First-principles data

When a Mo_Bi center in rhombohedral dibismuth tritelluride (chemical potentials referenced to the elemental phases) is calculated with HSE06 (remark: a hybrid suits this metal reservoir poorly; not checked against measurements), the E_form (E_F at midgap) is 0.58 eV, the equilibrium charge state for a mid-gap Fermi level is 0.00 e and the defect formation energy at the valence band maximum (q = 0) is 0.58 eV.

When Fe on Mg's site in MgZnSe2 in P-4m2 (an ordered alloy, with the pure elements as reservoirs) is calculated with HSE06 (remark: a hybrid suits this metal reservoir poorly; not checked against measurements), the E_form (E_F at midgap) is 1.36 eV, the equilibrium charge state for a mid-gap Fermi level is 0.00 e, the defect formation energy at the valence band maximum (q = +1) is 0.73 eV and the defect formation energy at the valence band maximum (q = 0) is 1.36 eV.

When a Pd_Y center in YAG (yttrium aluminium garnet) in Ia-3d (chemical potentials referenced to the elemental phases) is calculated with rev-vdW-DF2 with HSE06 band edges (remark: not checked against measurements), the E_form (E_F at midgap) is 10.16 eV and the equilibrium charge state for a mid-gap Fermi level is -1 e.

We ran HSE06 on a Ru_i center in zinc blende ZnS in F-43m (chemical potentials referenced to the elemental phases) (remark: a lower state may be missing; a hybrid suits this metal reservoir poorly; not checked against measurements) and found that its E_form (E_F at midgap) is 3.30 eV, its equilibrium charge state for a mid-gap Fermi level is 1 e, its defect formation energy at the valence band maximum (q = +2) is 0.31 eV, its defect formation energy at the valence band maximum (q = +1) is 1.61 eV, its defect formation energy at the valence band maximum (q = 0) is 3.79 eV and its defect formation energy at the valence band maximum (q = -1) is 7.13 eV.

When a Pb_Mo center in hexagonal molybdenum(IV) telluride (chemical potentials referenced to the elemental phases) is calculated with HSE06 (remark: a hybrid suits this metal reservoir poorly; not checked against measurements), the E_form (E_F at midgap) is 3.93 eV, the equilibrium charge state for a mid-gap Fermi level is 0.00 e, the defect formation energy at the valence band maximum (q = +1) is 3.74 eV, the defect formation energy at the valence band maximum (q = 0) is 3.93 eV, the defect formation energy at the valence band maximum (q = -1) is 4.56 eV and the defect formation energy at the valence band maximum (q = -2) is 5.69 eV.

We ran HSE06 on a W_i center in ordered Ga0.25Al0.75P in P-43m (ordered alloy, chemical potentials referenced to the elemental phases) (remark: a lower state may be missing; a hybrid suits this metal reservoir poorly; not checked against measurements) and found that its E_form (E_F at midgap) is 4.12 eV, its equilibrium charge state for a mid-gap Fermi level is 1 e, its defect formation energy at the valence band maximum (q = +3) is 2.17 eV, its defect formation energy at the valence band maximum (q = +2) is 2.30 eV, its defect formation energy at the valence band maximum (q = +1) is 2.96 eV and its defect formation energy at the valence band maximum (q = 0) is 4.25 eV.

We ran rev-vdW-DF2 with HSE06 band edges on a Na_i center in luzonite Ga0.75Al0.25As in P-43m (ordered alloy, chemical potentials referenced to the elemental phases) (remark: a lower state may be missing; not checked against measurements) and found that its E_form (E_F at midgap) is 0.84 eV and its equilibrium charge state for a mid-gap Fermi level is 1 e.

We ran rev-vdW-DF2 with HSE06 band edges on a Ce_Al center in ordered Sc0.125Al0.875N in Cm (alloy with ordered site occupancy, 2a crystallographic site with 4 adjacent nitrogen atoms, 1.91 Å away on average, μ_i set to the energy per atom of each pure element) (remark: not converged with the cell's size; not checked against measurements) and found that its E_form (E_F at midgap) is 2.13 eV and its equilibrium charge state for a mid-gap Fermi level is 1 e.